Simulation summary

transition-state theory on rev-vdW-DF2//r2SCAN+rVV10 (no better than guessing on published processes) predicts that the initial uptake of Si2H6 with no inhibitor on bare Si(100), with buckled dimers (p(2×2)) versus amorphous Si2N2O with 1.7 NH2, 3.4 OH and 3.4 NH per nm² (precursor supplied at 10 Pa) (remark: this method missed its lab check on sticking probabilities; first steps on ideal surfaces, not a film's selectivity; one patch of a glass that a learned potential made; the slab has a lower form; this approach missed its lab check on selectivity) has a rate of uptake on bare silicon normalised to that on Si2N2O (log10 of the ratio, 400 °C) of 8.4.